## NiMn2Ti3(PO4)6 (space group No. 146), at 600 K
r2SCAN+U results
phononic part of the thermal conductivity: 1.7 W m⁻¹ K⁻¹
lattice thermal conductivity κ_pure of isotopically pure material: 1.7 W m⁻¹ K⁻¹
lattice thermal conductivity at a grain size of 100 nm: 1.6 W m⁻¹ K⁻¹
lattice thermal diffusivity: 0.58 mm²/s
isochoric heat capacity per unit volume: 2.91 MJ/(m³ K)
mode-heat-capacity-weighted average anharmonic linewidth as a percentage of frequency: 6.9

## LuCuO2 (space group No. 194), at 300 K
r2SCAN results
phononic part of the thermal conductivity: 21 W m⁻¹ K⁻¹
lattice thermal conductivity κ_pure of isotopically pure material: 21 W m⁻¹ K⁻¹
lattice thermal conductivity at a grain size of 100 nm: 8.9 W m⁻¹ K⁻¹
lattice thermal diffusivity: 9.1 mm²/s
isochoric heat capacity per unit volume: 2.33 MJ/(m³ K)
mode-heat-capacity-weighted average anharmonic linewidth as a percentage of frequency: 1.5